Compound; Functional; Remark; Result
single Al atom adsorbed on clean ZrN(100); r2SCAN+rVV10; the program warned about an electronic state; "adatom–N bond length (shortest) at the lowest-barrier diffusion transition state 2.63 Å; height h at the TS of the most favorable hop, above the top atom of the clean surface 2.08 Å; atoms-in-molecules (AIM) charge at the saddle point of the minimum-barrier hop -0.04 e; magnitude of the Hirshfeld atomic spin population N↑ − N↓ of the adatom at the easiest hop's saddle point 0.00 μB"
isolated Co atom on Pt(111) precovered with 1/4 monolayer of N; r2SCAN+rVV10; the added element's arrangement is assumed; "shortest interatomic distance to N at the equilibrium adsorption site (lowest in energy) 1.85 Å; height h at the preferred adsorption site, above the top atom of the clean surface 0.81 Å; net Bader charge at the lowest-energy adsorption site 0.81 e; adatom local spin magnetic moment, magnitude, by Hirshfeld analysis at the energetically most favourable site 2.26 μB"
single Y atom adsorbed on clean TiN(100); r2SCAN+rVV10; the program warned about an electronic state; "shortest interatomic distance to N at the equilibrium adsorption site (lowest in energy) 2.17 Å; height h at the preferred adsorption site, above the top atom of the clean surface 2.17 Å; net Bader charge at the lowest-energy adsorption site 0.62 e; adatom local spin magnetic moment, magnitude, by Hirshfeld analysis at the energetically most favourable site 0.66 μB"